1. diamond (carbon), +0.75% (111) biaxial strain: DFT (PBE) E_strain 2.321 meV per atom, mean in-plane stress (negative in compression) 8.951 GPa
2. Ga₅AlN₆ (space group No. 156), -1.2% (101̄0) biaxial strain: r2SCAN meta-GGA E_strain 4.196 meV per atom, mean in-plane stress (negative in compression) -5.058 GPa